Calculated properties

Q: What does r2SCAN+rVV10 give for HfSiTe4 (Cmc21)?
A: The calculated density is 6.84 g/cc, the energy above the convex hull of competing phases is 30 meV per atom and the cohesive energy (E_coh) is 4.09 eV/atom.

Q: What does DFT (r2SCAN) give for MgNaAs (F-43m)?
A: The calculated density is 2.96 g/cc, the energy above the convex hull of competing phases is 83 meV per atom and the cohesive energy (E_coh) is 2.59 eV/atom.

Q: What does DFT (PBE) give for Li4Zn3O5 (I-4m2)?
A: The calculated density is 4.07 g/cc, the energy above the convex hull of competing phases is 34 meV per atom and the cohesive energy (E_coh) is 3.73 eV/atom.

Task: estimate the DFT (r2SCAN) result for CuCsF4 (I4/mcm).
Answer: calculated density 4.81 g/cc, energy above the convex hull of competing phases -22 meV per atom and cohesive energy (E_coh) 3.55 eV/atom

Task: estimate the r2SCAN+U result for Cr2B3O8 (I212121).
Answer: calculated density 4.34 g/cc and energy above the convex hull of competing phases 193 meV per atom

Q: What does r2SCAN+rVV10 give for ThAgNaS3 (C2/m)?
A: The calculated density is 5.55 g/cc, the energy above the convex hull of competing phases is 52 meV per atom and the cohesive energy (E_coh) is 4.83 eV/atom.

Q: What does DFT (r2SCAN) give for OsBe3 (I4/mmm)?
A: The calculated density is 9.54 g/cc and the cohesive energy (E_coh) is 5.20 eV/atom.

Q: What does DFT (r2SCAN) give for AlMnLiAs2 (P-4m2)?
A: The calculated density is 3.92 g/cc and the cohesive energy (E_coh) is 3.43 eV/atom.